Calculated properties

* perovskite SrTiO$_3$ with 1 Sc_Ti and 1 Ta_Ti substitutions in 8 formula units, most favorable arrangement found, cell and ions relaxed, space group P1, pseudo-cubic axes with a ≤ b ≤ c, monodomain fixed-strain response at 0 K: GGA-PBEsol (remark: the same calculation in r2SCAN+rVV10 missed its lab check; functionals give different space groups; seems to include a switch that may be irreversible; the cell is polar, so this may be a frozen ferroelectric's response; omits the quantum motion that keeps real SrTiO3 non-polar) differential permittivity along a averaged over fields from −1 to +1 MV/cm 179, induced polarization P$_{ind}$ (1 MV/cm, E ∥ a, stiffer sense) 9.99 μC/cm², stored energy density at 1 MV/cm along a (stiffer field polarity) 4.18 J/cm³, a-axis polarisation induced by a field of 1 MV/cm in the more polarisable sense 21.60 μC/cm², volumetric energy density on charging to 1 MV cm⁻¹ in the dielectrically softer sense along a 3.99 J/cm³
* perovskite SrTiO$_3$ with 1 La_Sr and 1 Na_Sr substitutions in 8 formula units, lowest arrangement found, stress-free, space group P-4m2, pseudocubic axes a ≤ b ≤ c, single domain at 0 K and fixed strain: LDA (remark: the same calculation in r2SCAN+rVV10 missed its lab check; functionals disagree on whether it's polar; omits the quantum motion that keeps real SrTiO3 non-polar) large-signal ε$_r$ (E ∥ c, ±1 MV/cm) 170, c-axis induced polarization at E = 1 MV/cm 14.98 μC/cm², energy storage density at 1 MV/cm along c 5.99 J/cm³
* anatase cell of 12 TiO$_2$ units in which bismuth replaces 2 of the titanium atoms and 1 oxygen atom is missing, lowest in energy of the arrangements tried, relaxed to σ$_{ij}$ = 0, P1 space group, ideal anatase frame with a ≤ b, one domain, fixed-strain response at 0 K: r2SCAN+rVV10 with PBEsol's Born charges and ε∞ (remark: this method missed its lab check; the anatase cell is partly reconstructed) effective k value along b over ±1 MV/cm 29.2, field-induced polarization at 1 MV/cm along the b axis, for the stiffer field polarity 2.46 μC/cm², dielectric energy density at 1 MV/cm applied in the less easily polarised sense of the b axis 1.22 J/cm³, field-induced polarization at 1 MV/cm along b in the softer sense 2.54 μC/cm², stored energy density U under an electric field of 1 MV/cm in the more polarizable sense along b 1.28 J/cm³
* Be-doped rock-salt MgO (5 Be replacing Mg in 16 formula units), most favorable arrangement found, cell and ions relaxed, space group P1, pseudo-cubic axes with a ≤ b ≤ c, monodomain fixed-strain response at 0 K: GGA-PBEsol (remark: not checked against measurements; the rock-salt cell is probably only metastable; r2SCAN+rVV10 misses the rise in permittivity seen in real (Be,Mg)O films) large-signal ε$_r$ (E ∥ c, ±1 MV/cm) 10.5, c-axis induced polarization at E = 1 MV/cm 0.84 μC/cm², energy storage density at 1 MV/cm along c 0.42 J/cm³
* perovskite CaTiO3 with 1 Ca vacancy and 1 O vacancy in 8 formula units, lowest arrangement found, stress-free, space group P1, pseudocubic axes a ≤ b ≤ c, single domain at 0 K and fixed strain: r2SCAN+rVV10 with PBEsol's Born charges and ε∞ (remark: this method missed its lab check; functionals give different space groups; seems to include a switch that may be irreversible; the cell is polar, so this may be a frozen ferroelectric's response; r2SCAN+rVV10 overestimates undoped CaTiO3's permittivity) large-signal ε$_r$ (E ∥ c, ±1 MV/cm) 146, electric polarisation induced by a 1 MV/cm field in the less polarisable sense of the c axis 12.59 μC/cm², charged energy density at 1 MV/cm along c, in the less polarisable sense 3.67 J/cm³, change in c-axis polarization on applying 1 MV/cm along c with the softer polarity 13.12 μC/cm², energy storage density at 1 MV/cm in the softer direction along the c axis 3.84 J/cm³
* anatase TiO2 with 1 Nd for Ti and 1 Ta for Ti in 8 formula units, lowest arrangement found, stress-free, space group P1, the ideal anatase cell's axes a ≤ b, single domain at 0 K and fixed strain: r2SCAN+rVV10 with PBEsol's Born charges and ε∞ (remark: this method missed its lab check; the cell is polar, so this may be a frozen ferroelectric's response) differential permittivity along a averaged over fields from −1 to +1 MV/cm 46.2, induced polarization P$_{ind}$ (1 MV/cm, E ∥ a, stiffer sense) 3.83 μC/cm², stored energy density at 1 MV/cm along a (stiffer field polarity) 1.89 J/cm³, a-axis polarisation induced by a field of 1 MV/cm in the more polarisable sense 4.17 μC/cm², volumetric energy density on charging to 1 MV cm⁻¹ in the dielectrically softer sense along a 2.12 J/cm³
* rutile TiO2 with 2 Al for Ti and 1 O vacancy in 8 formula units, lowest arrangement found, (110) film at +2% biaxial strain, space group Cm, the ideal rutile cell's axes a ≤ b, single domain at 0 K and fixed strain: GGA-PBEsol (remark: the same calculation in r2SCAN+rVV10 missed its lab check; the cell is polar, so this may be a frozen ferroelectric's response; undoped rutile TiO2 comes out much too soft) relative permittivity normal to the film between −1 and +1 MV/cm 41.1, field-induced polarization perpendicular to the film at 1 MV/cm, for the stiffer field polarity 3.04 μC/cm², energy-storage density W at 1 MV/cm normal to the film in the stiffer sense 1.47 J/cm³
* anatase cell of 12 TiO$_2$ units in which gadolinium replaces 2 of the titanium atoms and 1 oxygen atom is missing, lowest in energy of the arrangements tried, relaxed to σ$_{ij}$ = 0, P1 space group, ideal anatase frame with a ≤ b, one domain, fixed-strain response at 0 K: LDA (remark: the same calculation in r2SCAN+rVV10 missed its lab check; the anatase cell is partly reconstructed) effective k value along b over ±1 MV/cm 27.9, field-induced polarization at 1 MV/cm along the b axis, for the stiffer field polarity 2.37 μC/cm², dielectric energy density at 1 MV/cm applied in the less easily polarised sense of the b axis 1.18 J/cm³, field-induced polarization at 1 MV/cm along b in the softer sense 2.39 μC/cm², stored energy density U under an electric field of 1 MV/cm in the more polarizable sense along b 1.19 J/cm³
* anatase TiO2 with 1 Sn for Ti in 8 formula units, (001) film at +2% biaxial strain, space group P2, the ideal anatase cell's axes a ≤ b, single domain at 0 K and fixed strain: GGA-PBEsol (remark: the same calculation in r2SCAN+rVV10 missed its lab check; functionals disagree on whether it's polar; the cell is polar, so this may be a frozen ferroelectric's response) relative permittivity normal to the film between −1 and +1 MV/cm 29.4, induced OOP polarization at a bias field of 1 MV/cm 2.52 μC/cm², out-of-plane W$_{st}$ at 1 MV/cm 1.26 J/cm³
* RP-phase Sr$_3$Ti$_2$O$_7$ co-doped with 2 La and 2 Na at the Sr site per 2 f.u., lowest arrangement found, stress-free, space group Cc, the ideal Ruddlesden-Popper cell's axes a ≤ b, single domain at 0 K and fixed strain: LDA (remark: the same calculation in r2SCAN+rVV10 missed its lab check; the cell is polar, so this may be a frozen ferroelectric's response) effective k value along b over ±1 MV/cm 69.8, field-induced polarization at 1 MV/cm along the b axis, for the stiffer field polarity 5.84 μC/cm², dielectric energy density at 1 MV/cm applied in the less easily polarised sense of the b axis 2.82 J/cm³, field-induced polarization at 1 MV/cm along b in the softer sense 6.34 μC/cm², stored energy density U under an electric field of 1 MV/cm in the more polarizable sense along b 3.13 J/cm³
* Be-doped rock-salt MgO (1 Be replacing Mg in 16 formula units), single-domain (111) film, 0% epitaxial strain, R3m phase, pseudocubic setting a ≤ b ≤ c, T = 0 K, fixed strain: r2SCAN+rVV10 with PBEsol's Born charges and ε∞ (remark: not checked against measurements; r2SCAN+rVV10 misses the rise in permittivity seen in real (Be,Mg)O films) relative permittivity normal to the film between −1 and +1 MV/cm 9.67, field-induced polarization perpendicular to the film at 1 MV/cm, for the stiffer field polarity 0.77 μC/cm², energy-storage density W at 1 MV/cm normal to the film in the stiffer sense 0.38 J/cm³
* perovskite-type SrTiO$_3$/BaTiO$_3$ superlattice with (111) interfaces, 2 and 2 cation planes in turn, stress-free, space group Cm, pseudocubic axes a ≤ b ≤ c, single domain at 0 K and fixed strain: r2SCAN+rVV10 with PBEsol's Born charges and ε∞ (remark: this method missed its lab check; seems to include a switch that may be irreversible; the cell is polar, so this may be a frozen ferroelectric's response; omits the quantum motion that keeps real SrTiO3 non-polar) effective dielectric permittivity across the layers for a field swing of ±1 MV/cm 391, polarization induced by 1 MV/cm (normal to the layers, in the stiffer sense) 26.65 μC/cm², energy density stored at 1 MV/cm (normal to the layers, in the stiffer sense) 6.11 J/cm³, polarization induced by 1 MV/cm (normal to the layers, in the softer sense) 42.46 μC/cm², energy density stored at 1 MV/cm (normal to the layers, in the softer sense) 6.04 J/cm³
* anatase TiO2 with 1 In for Ti and 1 Ta for Ti in 8 formula units, lowest arrangement found, stress-free, space group P-42m, the ideal anatase cell's axes a ≤ b, single domain at 0 K and fixed strain: r2SCAN+rVV10 with PBEsol's Born charges and ε∞ (remark: this method missed its lab check; functionals disagree on whether it's polar; its symmetry isn't settled) effective k value along b over ±1 MV/cm 85.8, induced dielectric polarization P$_{ind}$ (E ∥ b, 1 MV/cm) 7.51 μC/cm², energy storage density at 1 MV/cm along b 2.97 J/cm³
* rutile-structured TiO$_2$ with Ti-site co-substitution of 1 Sc and 1 Sb per 8-f.u. supercell, lowest arrangement found, stress-free, space group C2/m, the ideal rutile cell's axes a ≤ b, single domain at 0 K and fixed strain: GGA-PBEsol (remark: the same calculation in r2SCAN+rVV10 missed its lab check; undoped rutile TiO2 comes out much too soft) large-signal ε$_r$ (E ∥ c, ±1 MV/cm) 186, c-axis induced polarization at E = 1 MV/cm 16.41 μC/cm², energy storage density at 1 MV/cm along c 7.05 J/cm³
* anatase TiO2, (100) film at +3% biaxial strain, space group Imma, the ideal anatase cell's axes, single domain at 0 K and fixed strain: GGA-PBEsol (remark: the same calculation in r2SCAN+rVV10 missed its lab check) relative permittivity normal to the film between −1 and +1 MV/cm 47.9, induced OOP polarization at a bias field of 1 MV/cm 4.16 μC/cm², out-of-plane W$_{st}$ at 1 MV/cm 2.07 J/cm³
* perovskite NaNbO3, stress-free, space group Cc, pseudocubic axes a ≤ b ≤ c, single domain at 0 K and fixed strain: r2SCAN+rVV10 with PBEsol's Born charges and ε∞ (remark: this method missed its lab check; functionals give different space groups; the cell is polar, so this may be a frozen ferroelectric's response) differential permittivity along a averaged over fields from −1 to +1 MV/cm 42.8, induced polarization P$_{ind}$ (1 MV/cm, E ∥ a, stiffer sense) 3.38 μC/cm², stored energy density at 1 MV/cm along a (stiffer field polarity) 1.58 J/cm³, a-axis polarisation induced by a field of 1 MV/cm in the more polarisable sense 4.01 μC/cm², volumetric energy density on charging to 1 MV cm⁻¹ in the dielectrically softer sense along a 2.21 J/cm³